Q: What does hybrid DFT (HSE06) give for a Ge3 Nb4 W1(101) slab [No. 140] (film thickness 11.4 Å)?
A: The DOS within ~0.2 eV of E$_{F}$ is 0.351 states/eV per atom.

Q: What does hybrid DFT (HSE06) give for the (101) surface of NbNi2Zn3 [P4/mmm] (10.9 Å film)?
A: The DOS within ~0.2 eV of E$_{F}$ is 0.424 states/eV per atom.

Q: What does DFT (PBEsol) give for a Co1 Ni1 Pt1 Si3(11$\bar{2}$0) slab [No. 160] (film thickness 5.6 Å) (remark: doubtful: the cells may differ in a second way, such as a distortion that only some of them made, so their differences needn't come from the stated change)?
A: The DOS within ~0.2 eV of E$_{F}$ is 0.648 states/eV per atom.

Q: What does r2SCAN+rVV10 give for a Co2 Sc2 Zn1(100) slab [No. 71] (film thickness 5.9 Å)?
A: The DOS within ~0.2 eV of E$_{F}$ is 0.838 states/eV per atom.